Computed values

With PBEsol+DMFT at 600 K, we obtain for trigonal CoI2O9 in #165 (double counting: following, kelvin: 600) a magnetic-ion share of the DOS at whichever edge of that gap has the smaller share of 62 %.
Calculations on MnVO3 in Cmcm with PBEsol+DMFT at 600 K yield a magnetic-ion share of the DOS at whichever edge of that gap has the smaller share of 82 %.
With PBEsol+DMFT at 600 K, we obtain for CoRh2O4 in Fd-3m a magnetic-ion share of the DOS at whichever edge of that gap has the smaller share of 3 %.
With PBEsol+DMFT at 600 K, we obtain for trigonal Bi2FeO6 in #147 (double counting: following, bands: pbesol, kelvin: 600) a magnetic-ion share of the DOS at whichever edge of that gap has the smaller share of 0.00 %.